DFT results

ωB97X-D3(BJ) predicts that the metathesis reaction PtCl2(CO)2 + Si2H6 → PtHCl(CO)2 + SiH3SiH2Cl in the gas phase has a Pt–H internuclear separation for the new bond in the first-listed product of 1.58 Å, a Mayer bond order of the new Pt-H bond in the first product of 0.85, a partial atomic charge (Hirshfeld) on Pt in product 1 of 0.22 e, a length of the newly formed Si–Cl bond in the second product of 2.06 Å, a Mayer's bond order for the new silicon-chlorine bond in the second-listed product of 1.11 and a Hirshfeld charge of the reaction-site Si atom in the second product of 0.25 e.